Computed values

Calculations on Si(NMe2)4 adsorbed on hydroxylated α-Al2O3(0001), with 15.3 bridging OH per nm² (coverage 0.73 per nm², intact) with r2SCAN+rVV10 yield a shortest hydrogen bond (O-H···N, from the surface's H to the acceptor) of 2.15 Å, a largest change in Si-N bond length on adsorption of 0.022 Å, a largest change in C-N bond length on adsorption of 0.017 Å and a largest change in C-H bond length on adsorption of 0.013 Å.
With r2SCAN+rVV10, we obtain for 1,2,4-triazole adsorbed on amorphous SiO2 with 2.1 OSiMe3 and 2.1 OH per nm² (coverage 0.69 per nm², intact) (remark: distant slab atoms move, so it may depend on the cell's size; one small patch, and a learned potential made the glass; the surface is metastable, as it has a lower form) a shortest hydrogen bond (O-H···N, from the surface's H to the acceptor) of 1.74 Å, a largest change in N-H bond length on adsorption of 0.014 Å, a largest change in C-N bond length on adsorption of -0.008 Å and a largest change in N-N bond length on adsorption of -0.001 Å.